First-principles data

r2SCAN predicts that KLuO2 (R-3m) has a modulus of elasticity in shear of 61 GPa and a Young's modulus (Y) of 151 GPa. HSE06 gives RuHf16Zn15O48 (P1, triclinic) a computed electronic band gap Eg with SOC included of 3.27 eV, a density ρ of 8.43 g/cm³ and an energy above the convex hull of competing phases of 80 meV atom⁻¹. r2SCAN gives Zr16Cu7N16Se12 (Pm, monoclinic) a bulk modulus of 140 GPa. r2SCAN predicts that W8Cr2N11 (Cmmm, orthorhombic) has a density ρ of 12.13 g/cm³, a cohesive energy of 6.20 eV per atom and a DOS(EF) of 0.265 per eV per atom. an optimally tuned hybrid (PBE-based) gives WTe3O12 (P-1) an optimally tuned short-range exact-exchange fraction of 25.7 % and a Wannier function spread (tuning orbital) of 0.83 Å². r2SCAN gives Al2InRh3 (P4/mmm, tetragonal) an atomic volume of 14 Å³ per atom. HSE06+D3 gives GaScO3 (R-3, rhombohedral) a magnetization M of 0.0 μB per atom. r2SCAN predicts that Ti2GaAl4Ge (C2/m) has a density ρ of 4.62 g/cm³, an energy above the convex hull of competing phases of -1 meV atom⁻¹, a cohesive energy of 4.24 eV per atom and a DOS(EF) of 0.27 per eV per atom. r2SCAN gives a NaRbGe2O5(101) slab (Pna2_1, orthorhombic) a surface energy per unit area of 0.7 J/m^2. r2SCAN gives the (11-1) surface of FeTaO4 (P2/c) a surface energy per unit area of 0.8 J/m^2. r²SCAN+rVV10 predicts that CrV5F24 (P2) (remark: the magnetic order is undecided) has a magnetization M of 0.0 μB per atom. r2SCAN gives Pd5AcSi (P4/mmm, tetragonal) an atomic volume of 18 Å³ per atom. HSE06, as a correction to r²SCAN+rVV10 gives a RhAcO3(001) slab (Pnma, orthorhombic) (remark: about 1.1 eV less on a face of like energy) a HSE06 ionisation potential (IP) of 5.29 eV and a hybrid-functional (HSE06) electron affinity at the most stable facet of 3.37 eV. r²SCAN's bands and phonons, by Fröhlich's formula predicts that wurtzite zinc(II) sulfide has a Fröhlich polaron coupling constant for the carrier type with stronger coupling, using phonons from r2SCAN of 1.1. r²SCAN+U gives Ca5V3O13 (P-3) a modulus of elasticity in shear of 26 GPa and a Young's modulus (Y) of 68 GPa. r2SCAN predicts that Li2Y14SnSi15 (Pmm2) has a bulk modulus of 85 GPa.